DFT results

Calculations on an O atom (bonded to 2 In and 1 Ga; 3.11 Å from the defect) at an O vacancy holding one H (charge +1; as H on metal; the missing O was bonded to 3 In and 1 Ga; nearest metals In at 2.1 Å, In at 2.3 Å, In at 2.3 Å, Ga at 2.4 Å and Ga at 3.7 Å) in non-crystalline In–Ga–Zn oxide with [In]:[Ga]:[Zn] = 3:2:1 with LAK on r2SCAN geometries (remark: such values missed their lab check; a learned potential made the glass) yield a C_Q (e²qQ/h) of ¹⁷O of 4.89 MHz.